Calculated properties

## pristine Ge(100) in the p(2×2) buckled-dimer reconstruction after an uptake of 0.8 O atoms nm⁻², recoil ejection of O from the surface, 1.28 nm² slab at 0 K, outermost O launched along the outward normal, 2 bonds to substrate Ge
RPBE on r²SCAN geometries results
remark: the same calculation in r2SCAN missed its lab check on differences between elements' cohesive energies
frozen-atom removal energy (to take neutral O far away with every atom frozen): 5.65 eV

## pristine Mo(100) after an uptake of 5.1 S atoms nm⁻², recoil ejection of Mo from the surface, Mo given momentum along the outward surface normal, 9 Mo-Mo and 2 Mo-S bonds to the rest of the surface, Δz = 1.06 Å below the highest atom, 0.79 nm² cell, 0 K
r²SCAN+rVV10 on r²SCAN geometries results
remark: the same calculation in r2SCAN missed its lab check on differences between elements' cohesive energies
frozen-atom removal energy (to take neutral Mo far away with every atom frozen): 6.84 eV

## rearranged form of bare monoclinic HfO2(001), then modified (O replaced by 2 F: 2.8 per nm²), recoil ejection of Hf from the surface, kick along the outward normal to the Hf atom, which has 4 Hf-O and 2 Hf-F bonds to the surface and lies 1.21 Å below the highest atom, 1.06 nm² cell at 0 K
HSE06 on r²SCAN geometries results
remark: not checked against measurements
frozen-atom removal energy (to take neutral Hf far away with every atom frozen): 25.61 eV

## SiO2 (α-cristobalite) (101) with 2.4 (CH3)3SiO– and 2.4 OH per nm², recoil ejection of OH from the surface, outward momentum normal to the surface imparted to the entire OH moiety, attached via 1 O–Si bond with its O lying 4.38 Å beneath the topmost atom, 1.63 nm² simulation cell, 0 K
PBEsol on r²SCAN geometries results
remark: not checked against measurements
frozen-atom removal energy (to take neutral OH far away with every atom frozen): 6.29 eV

## pristine Al(100) after an uptake of 3.1 Cl atoms nm⁻², recoil ejection of AlCl from the surface, kick along the outward normal to the group fragment of 1 Al and 1 Cl as a whole, which has 1 Al-Al and 2 Al-Cl bonds to the surface and whose Al lies 1.87 Å below the highest atom, 1.27 nm² cell at 0 K
r²SCAN+rVV10 on r²SCAN geometries results
remark: the same calculation in r2SCAN missed its lab check on differences between elements' cohesive energies
frozen-atom removal energy (to take neutral fragment of 1 Al and 1 Cl far away with every atom frozen): 3.20 eV

## (2×1)-reconstructed Si0.5Ge0.5(100) surface with every dimer atom capped by a single Cl, recoil ejection of SiCl from the surface, kick 25° from the outward normal at a random open azimuth to the group SiCl as a whole, which has 3 Si-Ge bonds to the surface and whose Si lies 2.03 Å below the highest atom, 1.22 nm² cell at 0 K
RPBE on r²SCAN geometries results
remark: not checked against measurements
frozen-atom removal energy (to take neutral SiCl far away with every atom frozen): 4.58 eV

## 4H-SiC(000-1):H, one H per outermost C atom, recoil ejection of Si from the surface, Si atom 1.70 Å below the topmost atom, with 4 Si-C bonds to the surface, recoil along the outward surface normal, 0.98 nm² cell, 0 K
RPBE on r²SCAN geometries results
remark: not checked against measurements
frozen-atom removal energy (to take neutral Si far away with every atom frozen): 12.48 eV

## pristine W(110) after an uptake of 10.6 H atoms nm⁻², recoil ejection of WH from the surface, whole-group outward normal kick of WH (shared ligands counted), surface bonds 10 W-W + 2 W-H + 2 H-W, W depth 1.06 Å below the highest atom, 0.85 nm² cell at 0 K
r²SCAN+rVV10 on r²SCAN geometries results
remark: the same calculation in r2SCAN missed its lab check on differences between elements' cohesive energies
frozen-atom removal energy (to take neutral WH far away with every atom frozen): 11.11 eV

## clean TiN(100) surface after addition of 5.6 H/nm², recoil ejection of TiH from the surface, TiH with its shared ligands kicked outward normal to the surface, its Ti bonded to 4 surface N atoms and its H atoms making 3 bonds to surface Ti, Ti 2.37 Å under the uppermost atom, 0.71 nm², 0 K
r²SCAN+rVV10 on r²SCAN geometries results
remark: not checked against measurements
frozen-atom removal energy (to take neutral TiH far away with every atom frozen): 9.13 eV

## MgO(100) with 2 Cl substituted for each O at 5.7 per nm², from the bare surface, recoil ejection of MgCl from the surface, outward normal recoil on the MgCl moiety as a whole, bridging ligands shared with neighbours included, surface coordination 5 Mg-Cl/1 Cl-Mg, Mg 1.42 Å down from the highest atom, 1.41 nm² surface cell, 0 K
r²SCAN results
remark: not checked against measurements
frozen-atom removal energy (to take neutral MgCl far away with every atom frozen): 7.54 eV

## GaN(0001) surface with OH on 75 % of the outermost Ga atoms and H2O on the remaining 25 %, recoil ejection of H2O from the surface, outward momentum normal to the surface imparted to the entire H2O moiety, attached via 1 O–Ga bond with its O lying 0.52 Å beneath the topmost atom, 1.05 nm² simulation cell, 0 K
r²SCAN results
remark: not checked against measurements
frozen-atom removal energy (to take neutral H2O far away with every atom frozen): 2.66 eV

## initially bare amorphous InGaZnO4, then with 6.0 HF per nm² added, recoil ejection of F from the surface, surface-normal outward recoil, F with 1 F-Zn / 1 F-In bonds to the surface, 0.38 Å below the topmost atom, lateral cell 1.16 nm², 0 K
RPBE on r²SCAN geometries results
remark: not checked against measurements; a learned potential made the glass
frozen-atom removal energy (to take neutral F far away with every atom frozen): 5.20 eV

## rearranged form of fluorinated β-Ga2O3(010), with terminal F and bridging F, recoil ejection of F from the surface, highest-lying F (1 F-Ga bond to the surface) kicked 25° from the outward normal at a random open azimuth, 1.37 nm² in-plane cell, 0 K
r²SCAN+rVV10 on r²SCAN geometries results
remark: not checked against measurements
frozen-atom removal energy (to take neutral F far away with every atom frozen): 5.21 eV

## AlN(10-10) with OH on all top-layer Al sites and H on all top-layer N sites, one per site, recoil ejection of H from the surface, outward normal impulse on an outermost hydrogen atom bound to 1 surface oxygen atom, 0.93 nm² simulation cell at 0 K
r²SCAN results
remark: not checked against measurements
frozen-atom removal energy (to take neutral H far away with every atom frozen): 5.51 eV

## H-terminated Si(100)-(2×1) (initially one H per dimer atom) with 1.7 H atoms per nm² replaced by Cl, recoil ejection of SiCl from the surface, SiCl recoiling as a unit along the outward normal, bound to the surface by 3 Si–Si bonds, its Si initially 1.95 Å below the uppermost atom, 1.18 nm² supercell at 0 K
r²SCAN+rVV10 on r²SCAN geometries results
remark: the same calculation in r2SCAN missed its lab check on differences between elements' cohesive energies
frozen-atom removal energy (to take neutral SiCl far away with every atom frozen): 6.54 eV